{"compound": "ErLuH2O2", "space_group": "P-4m2", "method": "DD-r2SCANH", "remark": "4f levels left out", "excess of the least direct gap over the band gap by DD-r2SCANH [eV]": 0.47}
{"compound": "beta-Si₃N₄", "system": "temperature: 300", "method": "Boltzmann equation in r2SCAN", "mean lattice thermal conductivity at 300 K by the Boltzmann equation in r2SCAN [W/(m K)]": 194.49, "lattice thermal conductivity in r2SCAN at 300 K in the worst direction [W/(m K)]": 132.48, "ratio of the lattice thermal conductivity in r2SCAN at 300 K in the best direction to that in the worst": 2.4, "mean width of the phonons, as a share of their frequency, in r2SCAN at 300 K [%]": 0.2, "share of the lattice thermal conductivity that is tunnelling between modes at 300 K by the Boltzmann equation in r2SCAN [%]": 0.09, "measured": "thermal conductivity 30 W/(m K) (ceramic, hot-pressed with sintering aids)"}
{"compound": "cesium cadmium thallium germanide Cs₆CdTl₆Ge₆", "space_group": "R-3, rhombohedral", "method": "PBEsol", "magnetic moment [μB per atom]": 0.00}
{"compound": "ReB2-type WB2", "space_group": "P63/mmc", "system": "(20-21) surface", "method": "r2SCAN", "work function [eV]": 4.50}
{"compound": "scandium osmium boride ScOs₂B", "space_group": "Cmcm, orthorhombic", "method": "r2SCAN", "magnetic moment [μB per atom]": 0.00}
{"compound": "Lu₅Ir₃ intermetallic", "space_group": "P6₃/mcm, hexagonal", "method": "r2SCAN", "density [g/cm³]": 13.97, "energy above competing phases [meV/atom]": 39, "cohesive energy [eV/atom]": 6.27, "states at Fermi level [per eV per atom]": 0.45}
{"compound": "silver copper tantalum telluride Ag₂CuTaTe₄", "space_group": "P-42m, tetragonal", "system": "temperature: 300", "method": "Boltzmann equation in r2SCAN", "mean lattice thermal conductivity at 300 K by the Boltzmann equation in r2SCAN [W/(m K)]": 2.67, "lattice thermal conductivity in its worst direction at 300 K by the Boltzmann equation in r2SCAN [W/(m K)]": 2.39, "ratio of the best direction's lattice thermal conductivity to the worst's at 300 K by the Boltzmann equation in r2SCAN": 1.35, "mean width of the phonons, as a share of their frequency, in r2SCAN at 300 K [%]": 2.5, "share of the lattice thermal conductivity that is tunnelling between modes at 300 K by the Boltzmann equation in r2SCAN [%]": 1.49}
{"compound": "thallium zinc sulfide Tl₂Zn₃S₄", "space_group": "Ibam, orthorhombic", "method": "r2SCAN", "shear modulus [GPa]": 14, "Young's modulus [GPa]": 37}
{"compound": "lanthanum indium oxide La₂InO₂", "space_group": "I4/mmm, tetragonal", "method": "r2SCAN", "remark": "without scattering by spins", "lattice thermal conductivity along a at 300 K by the Boltzmann equation in r2SCAN [W/(m K)]": 4.28, "lattice thermal conductivity along b at 300 K by the Boltzmann equation in r2SCAN [W/(m K)]": 4.28, "lattice thermal conductivity along c at 300 K by the Boltzmann equation in r2SCAN [W/(m K)]": 1.17, "mean lattice thermal conductivity with one isotope of each element at 300 K by the Boltzmann equation in r2SCAN [W/(m K)]": 3.25, "lattice thermal conductivity in its best direction at 300 K by the Boltzmann equation in r2SCAN [W/(m K)]": 4.28}
{"compound": "Ir4Si5", "space_group": "P21/m", "method": "anisotropic Eliashberg theory in r2SCAN", "superconducting temperature by anisotropic Eliashberg theory in r2SCAN [K]": 0.0}
{"compound": "orthorhombic CdTiO₃", "space_group": "Pnma, orthorhombic", "method": "r2SCANh, of the electrons alone, at long wavelengths", "birefringence": 0.017, "refractive index": 2.419}
{"compound": "rutile HfO2", "space_group": "P42/mnm", "system": "temperature: 300, grain: 20", "method": "Boltzmann equation in r2SCAN", "mean lattice thermal conductivity at 300 K by the Boltzmann equation in r2SCAN [W/(m K)]": 26.40, "lattice thermal conductivity in its worst direction at 300 K by the Boltzmann equation in r2SCAN [W/(m K)]": 22.36, "ratio of the best direction's lattice thermal conductivity to the worst's at 300 K by the Boltzmann equation in r2SCAN": 1.54, "mean width of the phonons, as a share of their frequency, at 300 K by the Boltzmann equation in r2SCAN [%]": 1.40, "share of the lattice thermal conductivity that is tunnelling between modes at 300 K by the Boltzmann equation in r2SCAN [%]": 1.00, "mean lattice thermal conductivity in r2SCAN at 300 K in grains of 20 nm [W/(m K)]": 8.9, "measured": "HfO2 (phase not stated): thermal conductivity 1.67 W/(m K) (311 K)"}